Calculated properties

Q: What does r²SCAN with spin-orbit coupling give for BiAl2As [No. 122]?
A: The spin-orbit split-off energy Δ<sub>SO</sub> (r2SCAN) is 1.283 eV, the r2SCAN spin splitting at the valence band maximum is 0.000 meV, the r²SCAN linear spin-splitting constant α<sub>VBM</sub> is 0.13 eV Å, the Rashba character of the spin texture around the valence band maximum in r²SCAN is 0.00 % and the r²SCAN VB-edge uniaxial spin fraction is 50 %.

Task: estimate the r²SCAN with spin-orbit coupling result for cubic Cd<sub>3</sub>MgTe<sub>4</sub> [P-43m].
Answer: spin-orbit split-off energy Δ<sub>SO</sub> (r2SCAN) 0.828 eV, r2SCAN spin splitting at the valence band maximum 0.000 meV, r2SCAN spin splitting at the conduction band minimum 0.000 meV, coefficient of the k-linear term in the conduction-band-edge spin splitting calculated with r2SCAN 0.00 eV Å and Rashba character of the spin texture around the conduction band minimum in r²SCAN 0.00 %

Q: What does r²SCAN with spin-orbit coupling give for monoclinic Zn<sub>2</sub>Cd<sub>2</sub>TeSe<sub>3</sub> [C2]?
A: The spin-orbit split-off energy Δ<sub>SO</sub> (r2SCAN) is 0.503 eV, the r2SCAN spin splitting at the valence band maximum is 0.000 meV, the r²SCAN linear spin-splitting constant α<sub>VBM</sub> is 0.05 eV Å, the Rashba character of the spin texture around the valence band maximum in r²SCAN is 0.00 % and the r2SCAN spin splitting at the conduction band minimum is 0.000 meV.

Q: What does r²SCAN with spin-orbit coupling give for Cd2Ge2AsP3 [C2]?
A: The spin-orbit split-off energy Δ<sub>SO</sub> (r2SCAN) is 0.144 eV, the r2SCAN spin splitting at the valence band maximum is 0.000 meV, the r²SCAN linear spin-splitting constant α<sub>VBM</sub> is 0.26 eV Å, the Rashba character of the spin texture around the valence band maximum in r²SCAN is 27 % and the r²SCAN VB-edge uniaxial spin fraction is 82 %.

Task: estimate the r²SCAN with spin-orbit coupling result for LiCuIn2Te4 [I-4].
Answer: spin-orbit split-off energy Δ<sub>SO</sub> (r2SCAN) 0.564 eV, r2SCAN spin splitting at the valence band maximum 0.000 meV, r2SCAN spin splitting at the conduction band minimum 0.000 meV, coefficient of the k-linear term in the conduction-band-edge spin splitting calculated with r2SCAN 0.10 eV Å and Rashba character of the spin texture around the conduction band minimum in r²SCAN 0.00 %

Task: estimate the r²SCAN with spin-orbit coupling result for cubic Be<sub>3</sub>ZnTe<sub>4</sub> [P-43m].
Answer: spin-orbit split-off energy Δ<sub>SO</sub> (r2SCAN) 0.897 eV, r2SCAN spin splitting at the valence band maximum 0.000 meV, r2SCAN spin splitting at the conduction band minimum 0.000 meV, coefficient of the k-linear term in the conduction-band-edge spin splitting calculated with r2SCAN 0.00 eV Å and Rashba character of the spin texture around the conduction band minimum in r²SCAN 0.00 %

Task: estimate the r²SCAN with spin-orbit coupling result for orthorhombic CdMg<sub>2</sub>Se<sub>3</sub> [Cmc2<sub>1</sub>].
Answer: spin-orbit split-off energy Δ<sub>SO</sub> (r2SCAN) 0.371 eV, r2SCAN spin splitting at the valence band maximum 0.000 meV, r²SCAN linear spin-splitting constant α<sub>VBM</sub> 0.07 eV Å, Rashba character of the spin texture around the valence band maximum in r²SCAN 79 % and r²SCAN VB-edge uniaxial spin fraction 91 %